Computed values

Ta2RuRh (space group I4/mmm); r2SCAN; reflectance (450 nm) 59 %; reflectance (550 nm) 54 %; reflectance (633 nm) 52 %; reflectance (650 nm) 51 %
azurite Cu3(CO3)2(OH)2; r2SCAN; effective density of valence states at 300 K 8.5e+20 per cm³; distance to the next valence band of its spin 0.00 eV; distance to the valence top of the other spin 0.09 eV
Ni7SnSb2 (space group I4/mmm); r2SCAN; width of hyperbolic range 0.00 eV; mean interband ε2 from 800 to 2500 nm 58
C12H12CdCl2N2O2 (space group P-1); r2SCAN+rVV10; hole density of states mass 5.6 m_e; effective density of valence states at 300 K 3.3e+20 per cm³; distance to the next valence band 0.25 eV
Ca2MgPd4Sn3 (space group P-4m2); r2SCAN; unscreened plasma energy of free electrons 4.94 eV; least unscreened plasma energy over polarisations 4.24 eV; lowest plasmon 11.61 eV; plasmonic quality −ε1/ε2 at 633 nm 1.2; sunlight absorbed by an opaque piece 32 %; daylight through a 10 nm film 49 %
Y5Ir (space group C2/m); r2SCAN; bulk modulus 49 GPa
HfFeZn2 (space group Cmcm); r2SCAN; field gradient Vzz (Hf) -6.90 ×10²¹ V/m²; field gradient's asymmetry (Hf) 0.64; quadrupole coupling size (Hf) 562 MHz; highest NQR line (Hf) 115 MHz; field gradient Vzz (Fe) 2.74 ×10²¹ V/m²; field gradient's asymmetry (Fe) 0.13
Sr2Ag3ZnAl4 (space group P-4m2); r2SCAN; plasma frequency 5.44 eV; rms Fermi velocity 7.39 ×10⁵ m/s; resistivity times mean free path 12.7 ×10⁻¹⁶ Ω m²; lowest plasma frequency 4.82 eV; highest plasma frequency 5.72 eV; resistivity times mean free path along best axis 11.1 ×10⁻¹⁶ Ω m²
KMoCl6 (space group C2/c); HSE06; calculated band gap 1.45 eV
SnN2Se2 (space group C2/m); r2SCAN+rVV10; elastic constant (C46) 1.7 GPa
La4AuGaN (space group Cmcm); r2SCAN; quadrupole coupling size (N) 1.11 MHz; highest NQR line (N) 0.848 MHz
Hf2GaC (space group R3m); r2SCAN; mean Bader charge (Hf) 1.63 e; mean Bader charge (Ga) -1.01 e; mean Bader charge (C) -2.25 e
Ti2V2C3 (space group C2/m); r2SCAN; shear modulus 135 GPa; Young's modulus 336 GPa; Poisson ratio 0.24; density 5.14 g/cm³; hydrostatic bulk modulus 218 GPa; universal anisotropy index 0.11
K4Zn3SnF12 (space group Im-3m); r2SCAN shifted to the HSE06 gap; refractive index at long wavelengths 1.58; electronic permittivity 2.49; refractive index at 589 nm 1.61; Abbe number 29; onset of direct absorption at 1 per μm 4.96 eV; calculated onset above band gap 0.43 eV
V2WBr12 (space group C2/m); HSE06; calculated least direct gap 1.62 eV; calculated band gap with spin-orbit coupling 1.56 eV
Co2Pt (space group Cmcm); r2SCAN; magnetisation 1.31 T; spin polarisation at Fermi level -49 %
Zr2CoPt (space group Amm2); r2SCAN; largest spin moment within a sphere 1.07 μB
Mg2Cr2O7 (space group P-1); r2SCAN+U; electrons per atom (filled shells, Cr 3d) 3.9; band centre from the valence band top (filled shells, Cr 3d) -4.75 eV; electrons per atom (filled shells, O 2p) 4.9; band centre from the valence band top (filled shells, O 2p) -3.97 eV
Mo2Al8Si (space group C2/m); r2SCAN; calculated band gap 0.00 eV
C26H18Cl2N2Pd (space group P-1); r2SCAN+rVV10; formation energy -0.04 eV per atom
K2Sc2ZrS6 (space group C2/m); HSE06; calculated band gap 2.46 eV
ZrV2O6 (space group Cm); HSE06; sizes of the largest moments within atomic spheres (V) 0.76 μB
Sc2CoNiGa4 (space group Amm2); r2SCAN; nearest neighbours (Co–Ga) 2.42 Å; nearest neighbours (Ni–Ga) 2.42 Å; nearest neighbours (Sc–Co) 2.63 Å; nearest neighbours (Sc–Ni) 2.66 Å
CaNi (space group R-3m); r2SCAN+rVV10; interband ε2 (0.5 eV) 15; interband ε2 (0.75 eV) 36; interband ε2 (1 eV) 23; interband ε2 (1.25 eV) 15; interband ε2 (1.5 eV) 13; interband ε2 (2 eV) 11